TiGeSi₄N₈ in Pm; DFT (r2SCAN); electron band mass: 1.43 m_e
ordered W₀.₅Mo₀.₅S₂, 2D sheet; DFT-PBE; electron band mass: 0.40 m_e
potassium sodium aluminum fluoride K₂NaAlF₆ in Fm-3m, biaxial ε∥ = -0.75%, (111) plane; GLLB-SC; electron band mass: 0.61 m_e
In₈TeSSe₆ in Cm, biaxial ε∥ = -1.6%, (100) plane; DFT (r2SCAN); electron band mass: 0.14 m_e
zinc-blende GaN; PBEsol+D3(BJ); electron band mass: 0.15 m_e [experiment: electron mass 0.15 m_e (zincblende)]
Mg2Cd2SeTe3 in Fmm2; WC; electron band mass: 0.12 m_e
Ge2Sc2Te5 in P-3m1; DFT (r2SCAN) (remark: doubtful); electron band mass: 0.58 m_e
HfZr₂GeSi₂N₈ in Cm; DFT-PBEsol; electron band mass: 0.43 m_e
In2TeSe in P3m1; DFT (r2SCAN); electron band mass: 0.10 m_e
indium gallium sulfide InGaS₃ in Cm, biaxial ε∥ = -0.75%, (010) plane; DFT (LDA); electron band mass: 0.17 m_e
yttrium scandium gallium nitride YSc₂Ga₂N₅ in Imm2; PW91; electron band mass: 0.33 m_e
tungsten selenide WSe₃ in P4/ncc; PBE+D3(BJ); electron band mass: 0.33 m_e
H2CoSeO5 in C2/c; DFT-PBE (remark: doubtful); electron band mass: 3.20 m_e
HfSiN₂O in Cc; DFT-PBE; electron band mass: 0.83 m_e
Tl3ClBr2 in P-6m2, +1.2% biaxial strain in the (0001) plane; rSCAN; electron band mass: 0.30 m_e
AgCu3O2 in R-3m; AM05; electron band mass: 0.84 m_e